gallium nitride, calcium on the gallium site, charge +1, spin 1, about Cs symmetry, nucleus: Ga with 4 N at 1.93 to 1.95 Å, 3.4 Å from the atom with the most spin, mean of 2 alike
functional: r²SCAN on HSE06 geometries
remark: the isotropic part lacks core polarization; in a test radical the isotropic part was over 25% off the all-electron value
isotropic ⁶⁹Ga hyperfine coupling a: -10.9 MHz
axial ⁶⁹Ga hyperfine coupling b (A∥ = a + 2b): 0.31 MHz

monoclinic gallium oxide, silicon on the gallium site neighboring titanium on the gallium site, charge +1, spin 1/2, on the Ga site with 4 O at a mean 1.84 Å and the Ga site with 6 O at a mean 2.00 Å, about Cs symmetry, nucleus: Ga with 4 O at 1.82 to 1.86 Å, 3.3 Å from the atom with the most spin, mean of 2 alike
functional: HSE06 hybrid DFT
remark: rough, as it's sensitive to the k-mesh; the isotropic part lacks core polarization
isotropic ⁶⁹Ga hyperfine coupling a: 44.8 MHz
axial ⁶⁹Ga hyperfine coupling b (A∥ = a + 2b): 1.42 MHz